First-principles data

HSE06+D3(BJ) gives AsSe in P63/mmc (external pressure of 4.5 GPa) (remark: doubtful) a N(E) within ~0.2 eV of EF of 0.655 states/eV per atom.

LDA (VWN) gives D022 TaPd3 (under biaxial strain of +1% in the (110) plane) a N(E) within ~0.2 eV of EF of 0.372 states/eV per atom and a mean Fermi speed of 5.158 10⁵ m/s.

mBEEF predicts that NbW2S3Te3 in Cm has a N(E) within ~0.2 eV of EF of 0.386 states/eV per atom.

vdW-DF3-opt2 predicts that BaLa4Y4 intermetallic in I4/mmm has a N(E) within ~0.2 eV of EF of 1.525 states/eV per atom.

HSE06 hybrid DFT predicts that the palladium telluride PdTe5 in C2/m has a N(E) within ~0.2 eV of EF of 0.086 states/eV per atom.

OFR2 predicts that Pd5Cu4 in I4/mmm has a N(E) within ~0.2 eV of EF of 0.788 states/eV per atom.

HSE06 hybrid DFT gives Pu2Pt2Pb intermetallic in P4/mbm a N(E) within ~0.2 eV of EF of 0.433 states/eV per atom, a spin polarisation in the vicinity of the Fermi level of 18.99 % and a largest on-site spin moment of 4.813 μ_B.

r2SCAN+SOC predicts that the neptunium rhodium germanide NpRh2Ge2 in I4/mmm has a N(E) within ~0.2 eV of EF of 0.665 states/eV per atom, a largest on-site spin moment of 3.725 μ_B and a maximum absolute site-resolved orbital moment m_orb of 1.593 μ_B.

HSE06 hybrid DFT predicts that BaRu2SiP in I4mm has a N(E) within ~0.2 eV of EF of 0.319 states/eV per atom.

N12 predicts that the titanium selenide TiSe2 in P63mc (under biaxial strain of +0.8% in the (0001) plane) (remark: doubtful: the average over energy may be far from the value at the Fermi level itself, and can even change the other way) has a N(E) within ~0.2 eV of EF of 0.361 states/eV per atom.

OFR2 gives Pd2CuSn in P4/mmm a N(E) within ~0.2 eV of EF of 0.380 states/eV per atom and a mean Fermi speed of 7.011 10⁵ m/s.

BEEF-vdW gives NbW2S2Se4 in P3m1 a N(E) within ~0.2 eV of EF of 0.426 states/eV per atom.

r2SCAN meta-GGA gives the molybdenum chromium tantalum nitride Mo2CrTaN4 in P-3m1 a N(E) within ~0.2 eV of EF of 0.446 states/eV per atom, a VRH shear modulus G of 223.9 GPa, a Young's modulus (Voigt–Reuss–Hill average) of 556.4 GPa, a second-order elastic constant C11 of 621.2 GPa, a second-order elastic constant C12 of 221.2 GPa and a second-order elastic constant C13 of 196.5 GPa.

LAK gives ScPt5Sb in P4/mmm a N(E) within ~0.2 eV of EF of 0.163 states/eV per atom.

r2SCAN+D3(BJ)-ATM predicts that SrPtCuGa2 in P4/nmm (remark: doubtful) has a N(E) within ~0.2 eV of EF of 0.468 states/eV per atom.

DFT (PBEsol) predicts that Rh3Co in Pm-3m has a N(E) within ~0.2 eV of EF of 1.522 states/eV per atom, a mean Fermi speed of 3.355 10⁵ m/s, a spin polarisation in the vicinity of the Fermi level of 2.43 %, a largest on-site spin moment of 1.779 μ_B, an E_MCA (positive: easy axis, negative: easy plane) of 0.000 meV/atom and an E_MCA/V (easy axis positive) of 0.000 MJ/m³.